Computed values

Calculations on the vapor-phase conversion of SiF$_{4}$ and BCl$_{3}$ into SiClF$_{3}$ and BCl$_{2}$F by exchange of ligands with ωB97X-D3(BJ) yield a r(Si–F) of the reacting bond in the first reactant of 1.57 Å, a MBO of the reacting Si–F bond in reactant 1 of 1.20, a net charge on the Si atom in reactant 1 by Hirshfeld partitioning of 0.69 e, a length of the reacting B–Cl bond in the second reactant of 1.74 Å, a Mayer bond order of the reacting B-Cl bond in the second reactant of 1.33 and a q(B) (Hirshfeld, second reactant) of 0.16 e.
With ωB97X-D3(BJ), we obtain for the product complex of the gas-phase ligand exchange TiHF3 + SiH4 → TiH2F2 + SiH3F (singlet) a Si–F distance (bond formed in the reaction) of 1.66 Å and a bond order (Mayer) of the Si–F bond formed on going from reactants to products of 0.82.